DFT results

Crystal; Symmetry; Functional; Remark; Result
Li2CeAlH8; P-1; r2SCAN shifted to the HSE06 gap; -; "computed onset–gap separation (E_onset − E_gap) 0.32 eV; direct absorption edge (α = 10 μm⁻¹) 4.85 eV; optical absorption coefficient for vertical transitions at a wavelength of 589 nm 0.00 per μm; ideal solar cell efficiency η (thickness L = 0.5 μm, direct absorption) 5.2 %"
Zr5NbC5; C2/m; DFT (r2SCAN); -; "44 component of the elastic stiffness tensor in Voigt notation 136 GPa; 55 component of the elastic stiffness tensor in Voigt notation 148 GPa; 66 component of the elastic stiffness tensor in Voigt notation 135 GPa; 15 component of the elastic stiffness tensor in Voigt notation -3.1 GPa; 25 component of the elastic stiffness tensor in Voigt notation 1.7 GPa; 35 component of the elastic stiffness tensor in Voigt notation 2.1 GPa"
La3Mg4Si4; Immm; DFT (r2SCAN); -; "La 5d orbital occupancy per atom 2.4; centre of gravity of the occupied La 5d states with respect to the Fermi energy -1.84 eV; La 4f orbital occupancy per atom 0.1; centre of gravity of the occupied La 4f states with respect to the Fermi energy -1.57 eV; Si 3p orbital occupancy per atom 3.6; centre of gravity of the occupied Si 3p states with respect to the Fermi energy -2.45 eV"
LaNiRh4Sn2; R-3m; DFT (r2SCAN); -; net magnetization 0.00 μB per atom
LaAuGa3; I-4m2; DFT (r2SCAN); -; electronic DOS at the Fermi energy 0.27 per eV per atom
Au2SiS3; Pnnm; r2SCAN+rVV10; -; "Au 5d orbital occupancy per atom 9.6; centroid of the occupied Au 5d PDOS (E_VBM = 0) -3.43 eV; Si 3p orbital occupancy per atom 2.2; S 3p orbital occupancy per atom 4.6; centroid of the occupied S 3p PDOS (E_VBM = 0) -3.97 eV"
Sr2Ir12Si7; P-3; DFT (r2SCAN); -; "real permittivity ε′ at 633 nm 0.91; imaginary dielectric function ε2(633 nm) 23"
HgAl4O7; C2/c; DFT (r2SCAN); -; energy separation ΔE to the next valence band 0.07 eV
C13H7F4N; P21; r2SCAN+rVV10; -; "Bader partial charge averaged over C sites 0.26 e; Bader partial charge averaged over H sites 0.10 e; Bader partial charge averaged over N sites -1.27 e; Bader partial charge averaged over F sites -0.69 e"
V6FeCo; P4/mmm; DFT (r2SCAN); -; "nearest-neighbour V–Co distance 2.53 Å; nearest-neighbour V–Fe distance 2.53 Å; nearest-neighbour spacing d(V–V) 2.53 Å"
MgCoMn3O8; C2/m; r2SCAN+U; -; "mean atoms-in-molecules (AIM) basin volume for Mg 4.6 Å3; mean atoms-in-molecules (AIM) basin volume for Co 7.6 Å3; mean atoms-in-molecules (AIM) basin volume for Mn 7.3 Å3; mean atoms-in-molecules (AIM) basin volume for O 13.3 Å3"
NaLa2OsO6; P21/c; DFT (r2SCAN); -; net magnetization 0.00 μB per atom
Ba2Mg2Pd; C2/c; DFT (r2SCAN); -; mean atomic volume 33.2 Å^3/atom
C4H14F2N2O10P2U2; P-1; r2SCAN+rVV10; -; formation energy from the elements -1.44 eV atom⁻¹
Zr2VNi; P4/mmm; DFT (r2SCAN); -; "orbital-resolved DOS at EF for Zr 4d (eV⁻¹ per Zr atom) 1.21; orbital-resolved DOS at EF for V 3d (eV⁻¹ per V atom) 0.77; orbital-resolved DOS at EF for Ni 3d (eV⁻¹ per Ni atom) 0.86"
CaAgSn; P-6m2; DFT (r2SCAN); -; mean atomic volume 24.6 Å^3/atom
AgRhO3; Pmma; DFT (r2SCAN); metallic, and in good metals electrons carry most of the heat; "ratio of bulk modulus to shear modulus 3.61; P-wave velocity VP 5.46 km s⁻¹; shear-wave speed cs 2.46 km s⁻¹; average sound velocity 2.77 km s⁻¹; Debye temperature θD 364 K; minimum lattice thermal conductivity 1.1 W/(m K)"
ZrPd5Sb; P4/mmm; DFT (r2SCAN); -; Fermi-level DOS including spin-orbit effects 0.29 per eV per atom
BiNiSe; P3m1; r2SCAN+rVV10; -; mean atomic volume 20.7 Å^3/atom
Sr3Pd2O6; C2/c; DFT (r2SCAN); -; compression modulus 107 GPa
BiNpBr6; C2/m; r2SCAN+rVV10; -; on-site magnetic moment m_Np 3.73 μB
Zr2IrAl; P21/m; DFT (r2SCAN); -; "11 component of the elastic stiffness tensor in Voigt notation 235 GPa; 12 component of the elastic stiffness tensor in Voigt notation 88.6 GPa; 13 component of the elastic stiffness tensor in Voigt notation 102 GPa; 22 component of the elastic stiffness tensor in Voigt notation 217 GPa; 23 component of the elastic stiffness tensor in Voigt notation 136 GPa; 33 component of the elastic stiffness tensor in Voigt notation 127 GPa"
Mg6ZnFeO8; P4/mmm; r2SCAN+U shifted to the HSE06 gap; -; "index of refraction at 589 nm for light polarized perpendicular to the c-axis 1.85; n (E ∥ c, λ = 589 nm) 1.83"
PdRh2Te6; C2/m; r2SCAN+rVV10; -; "CIELAB lightness L* 80; CIELAB a* -1; color parameter b* 0.00; metric chroma C*ab 1"